{"formula": "La2AlSi", "sg": "P21/m", "case": "(100) surface, 11.7 Å film", "xc": "OFR2", "density of electronic states g(E) within roughly 0.2 eV on either side of the Fermi level [states/eV per atom]": 1.242}
{"formula": "orthorhombic YPd2Si", "sg": "#62", "case": "(100) surface plane, 7.3 Å thick", "xc": "r2SCAN+SOC", "remark": "doubtful: it includes the strain energy of another functional's geometry", "surface formation energy [J/m^2]": 1.75}
{"formula": "trigonal Ga7AlTe4Se4", "sg": "#156", "case": "neutral Se-on-Ga antisite (site 6 of 7), 48-site supercell, all Δμ = 0 relative to the elemental phases", "xc": "N12", "remark": "doubtful: it includes the strain energy of another functional's geometry", "ΔE_f [eV]": 2.17}
{"formula": "tetragonal In3Sn", "sg": "#123", "case": "Pb-on-Sn substitution, 1/8 substitution", "xc": "DFT-PBEsol", "density of electronic states g(E) within roughly 0.4 eV on either side of the Fermi level [states/eV per atom]": 0.483}
{"formula": "BaCu2Si", "sg": "R-3m", "case": "Li substituting for Cu, 1 in 16", "xc": "DFT-r2SCAN", "a-axis length [Å]": 4.183, "lattice parameter c [Å]": 16.89, "average of the 6 shortest interatomic distances from the doping site [Å]": 2.497, "ΔV/V (per-atom volumes) [%]": 0.482}
{"formula": "orthorhombic NbVAu", "sg": "#65", "xc": "DFT (LDA)", "density of electronic states g(E) within roughly 0.4 eV on either side of the Fermi level [states/eV per atom]": 0.798}
{"formula": "trigonal Ga3NPAs", "sg": "#156", "case": "Si-on-As substitution (site 1 of 2), 1/8 substitution", "xc": "DFT-HSE06", "calculated energy gap between occupied and unoccupied states [eV]": 0.000}
{"formula": "tetragonal W2IrRh", "sg": "#139", "case": "(100) surface plane, 9.7 Å thick", "xc": "DFT-HSE06", "density of electronic states g(E) within roughly 0.2 eV on either side of the Fermi level [states/eV per atom]": 0.557}
{"formula": "trigonal TiPt3Se8", "sg": "#164", "xc": "vdW-DF3-opt2", "density of electronic states g(E) within roughly 0.4 eV on either side of the Fermi level [states/eV per atom]": 0.299}
{"formula": "rhombohedral Ta5Ni8", "sg": "#166", "xc": "MACE-MPA-0 (machine-learned potential)", "enthalpy of formation [eV atom⁻¹]": -0.25}
{"formula": "orthorhombic B2Al3N5", "sg": "#44", "xc": "MS-B86bl", "enthalpy of formation [eV atom⁻¹]": -0.98}
{"formula": "cubic AgInSn", "sg": "#216", "xc": "PET-MAD-S 1.6 (machine-learned potential)", "remark": "without LO-TO splitting", "maximum zone-center phonon frequency (no LO-TO splitting) [cm-1]": 121}
{"formula": "tetragonal VNi2Zn", "sg": "#123", "case": "(110) surface plane, 9.0 Å thick", "xc": "mBEEF", "remark": "doubtful: it includes the strain energy of another functional's geometry", "surface formation energy [J/m^2]": 2.24}
{"formula": "Nb6RhAu", "sg": "Pm-3", "case": "neutral Nb-on-Rh antisite, 32-atom cell", "xc": "BEEF-vdW", "density of electronic states g(E) within roughly 0.4 eV on either side of the Fermi level [states/eV per atom]": 0.980}
{"formula": "monoclinic Au3Cu7", "sg": "#12", "case": "(100) surface plane, 19.9 Å thick", "xc": "HSEsol", "workfunction [eV]": 4.57}
{"formula": "monoclinic PbSi8C", "sg": "#8", "xc": "GFN1-xTB (tight binding)", "density of electronic states g(E) within roughly 0.4 eV on either side of the Fermi level [states/eV per atom]": 0.272}
{"formula": "trigonal TiRhP", "sg": "#157", "case": "neutral Ti-on-Rh antisite, 27-site supercell", "xc": "DFT-r2SCAN", "density of electronic states g(E) within roughly 0.4 eV on either side of the Fermi level [states/eV per atom]": 0.620}
{"formula": "orthorhombic SrCaHgP2", "sg": "#36", "case": "Ba-on-Sr substitution, 1/6 substitution", "xc": "DFT-HSE06", "calculated maximum gap around the Fermi energy [eV]": 1.151, "calculated energy gap between occupied and unoccupied states [eV]": 1.151}
{"formula": "AlB2-type ZrB2", "sg": "P6/mmm", "case": "Nb substituting for Zr, 1 in 8", "xc": "DFT-r2SCAN", "a-axis length [Å]": 3.158, "lattice parameter c [Å]": 3.522, "average of the 12 shortest interatomic distances from the doping site [Å]": 2.518, "ΔV/V (per-atom volumes) [%]": -1.429}
{"formula": "rhombohedral Ba2MgAu6Si", "sg": "#166", "case": "(11-20) surface plane, 13.5 Å thick", "xc": "DFT-PBEsol", "surface formation energy [J/m^2]": 0.73}
{"formula": "monoclinic Ge3Si3N8", "sg": "#9", "case": "neutral vacant Si site (site 1 of 3), 28-site supercell, all Δμ = 0 relative to the elemental phases", "xc": "LAK", "remark": "doubtful: it includes the strain energy of another functional's geometry", "ΔE_f [eV]": 11.68}
{"formula": "monoclinic SnGeBi2Se5", "sg": "#8", "case": "(010) surface plane, 5.8 Å thick", "xc": "rSCAN", "conduction band minimum below the vacuum level [eV]": 3.48}
{"formula": "cubic PtSbAs", "sg": "#198", "xc": "DFT-PBEsol", "softest optical mode frequency at q = 0 (negative if unstable) [cm-1]": 83.15}
{"formula": "wurtz-kesterite Ag2FeSiS4", "case": "neutral vacant S site (site 3 of 4), 32-site supercell", "xc": "DFT-PBEsol", "mean radial displacement of the defect's first coordination shell (positive outward) [Å]": -0.608, "max. displacement of host atoms [Å]": 1.127}